| Formula | Space group | Theory | DMC correction to the cohesive energy [eV/atom] |
|---|---|---|---|
| barium phosphide (Ba₃P₁₄) | No. 14 | diffusion Monte Carlo on cohesion (with LDA's fixed nodes, against r2SCAN) | -0.11 |
| CsHS₂O₇ | No. 2 | diffusion Monte Carlo on cohesion (with LDA's fixed nodes, against r2SCAN+rVV10) | -0.18 |
| ADP (ammonium dihydrogen phosphate) | No. 122 | diffusion Monte Carlo on cohesion (with LDA's fixed nodes, against r2SCAN) | 0.02 |
| NiAs-type barium oxide | No. 194 | diffusion Monte Carlo on cohesion (with LDA's fixed nodes, against r2SCAN) | -0.13 |